Computed values

When a surface Ta atom (bonded to H and 5 N; 0.5 Å below the adsorbate-free surface's top heavy atom) beside reacted HF (split into F (on Ta) and H (on Ta)) on clean, distorted cubic TaN(100) surface (adsorbed at a surface density of 0.65 × 10¹⁴ per cm²) is calculated with PBEsol ΔSCF on r2SCAN+rVV10 geometries (remark: its lab check passed, but had no case like this; the thin slab distorts; the surface is metastable, as it has a lower form; the slab is probably too thin, so it may be 0.4 eV off; other products may be lower), the Ta 4f7/2 chemical shift referenced to the substrate's own Ta 4f7/2 line is -0.36 eV.
We ran HSE06 ΔSCF on r2SCAN+rVV10 geometries on a Ta atom (in Cl3HTa; bonded to H and 3 Cl, and to 2 O of the surface) of the adsorbed product of the step O-TaCl4* + SiH4 → O-TaHCl3* + SiH3Cl (earlier: TaCl5 binds at O-H and loses Cl as HCl) on OH-terminated α-cristobalite SiO2(101) bearing 4.9 single Si–OH groups per square nanometer (adsorbed at a surface density of 0.61 × 10¹⁴ per cm²) (remark: not checked against measurements; the product may have lower forms; less sure for a transition metal in a compound) and found that its tantalum 4f7/2 core-electron binding energy shift (ΔCEBE) from Ta bonded to 5 Cl in gaseous TaCl5 is -1.22 eV.